{"compound": "C18H12ClN3O3", "space_group": "P-1", "method": "r2SCAN+D3(BJ)-ATM", "ΔH_f [eV/atom]": -0.15}
{"compound": "CoNiPd2", "space_group": "P-6m2", "method": "SOGGA", "ΔH_f [eV/atom]": 0.10}
{"compound": "NbPt6Ga", "space_group": "P4/mmm", "method": "MS2", "ΔH_f [eV/atom]": -0.61}
{"compound": "Mn2Fe5Pt3", "space_group": "P2/m", "method": "PBEsol", "remark": "doubtful", "ΔH_f [eV/atom]": -0.06}